Computed values

compound & system & method & tungsten–fluorine distance for the bond that the reaction cleaves [Å] & MBO of the W–F bond that breaks in the reaction & aluminum–hydrogen distance for the bond that the reaction cleaves [Å] & MBO of the Al–H bond that breaks in the reaction & W–H distance (bond formed in the reaction) [Å] & bond order (Mayer) of the W–H bond formed on going from reactants to products \\
\hline
transition structure for formation of WH2F4 and AlH2F via gas-phase ligand exchange of WHF5 with AlH3 & singlet path, step 2 of 2 & ωB97X-D3(BJ) & 2.15 & 0.37 & 2.01 & 0.16 & 1.74 & 0.74 \\